First-principles data

Crystal & Space group & Case & Theory & Remark & Result \\
\hline
Ag₂GaBS₄ & I4̄, #82 & silicon-for-gallium substitution & r2SCAN with HSE06 band edges & - & zero-phonon line (ZPL) for hole capture at q = -1 1.59 eV; relaxation energy for hole capture in charge state -1 0.49 eV; emission peak energy for radiative hole capture in charge state -1 1.10 eV; full width at half maximum of the emission band at room temperature for hole capture at charge -1 0.39 eV \\
m-zirconia & - & niobium-for-zirconium substitution neighboring a calcium-for-zirconium substitution & HSE06 hybrid DFT & - & metastable acceptor level (0/1-) above E_v 0.73 eV; metastable acceptor level (0/1-) below E_c 4.48 eV \\
PtSnTe & Pca2₁, #29 & vacant tin site & r2SCAN with HSE06 band edges & - & acceptor level (0/1-) above E_v 0.10 eV; acceptor level (0/1-) below E_c 0.07 eV \\
sinoite (disilicon dinitride oxide) & - & vacant nitrogen site neighboring a carbon-for-nitrogen substitution & HSE06 hybrid DFT & C_N–v_N(+1) can rearrange into a lower defect; C_N–v_N(0) can rearrange into a lower defect; C_N–v_N can rearrange into a lower defect & donor level (1+/0) above E_v 1.56 eV; donor level (1+/0) below E_c 5.05 eV \\